Q: What does LAK on r²SCAN geometries give for a Zn atom (bonded to 4 O; 3.60 Å from the defect) at an O vacancy holding one H (charge +1; as H on metal; the missing O was bonded to 1 Ga and 3 Zn; nearest metals Ga at 1.7 Å, Zn at 2.0 Å, Zn at 2.3 Å, Zn at 2.6 Å and Ga at 3.8 Å) in a-InGaZnO4 (low density, 4.75 g/cc) (remark: such values missed their lab check; a learned potential made the glass)?
A: The ⁶⁷Zn quadrupole coupling constant (C_Q) is 24.4 MHz.